Computed values

r2SCAN+rVV10 predicts that a Pca2_1 ZrO2 (111) slab in vacuum (5 cation layers) (polar axis ∥ c, double-sided H2O adsorption at 6 per 46 Å² per face) (remark: not checked against measurements; includes the effect of the field from its faces' net charge) has a surface excess stress per side of the slab, parallel to the 7.17 Å cell axis (negative if compressive) of -1.17 N/m, an excess in-plane normal force per unit width per face perpendicular to the 7.17 Å cell edge (positive in tension) of -0.08 N/m and an absolute in-plane excess shear stress per surface parallel to the 7.17 Å cell edge of 0.29 N/m.